First-principles data

gas-phase electron-impact dissociative ionization SbH₂Cl + e⁻ → Cl⁺ + SbH₂ + 2e⁻ by r2SCAN-D4//ωB97X-D3(BJ) (remark: not checked against measurements) → 0 K thermochemical limit for the reaction 16.23 eV
gas-phase dissociative electron attachment e⁻ + InCl2(StBu) → InCl2 + StBu⁻ by PBE0-D3(BJ)//ωB97X-D3(BJ) (remark: not checked against measurements) → 0 K thermochemical limit for the reaction 0.92 eV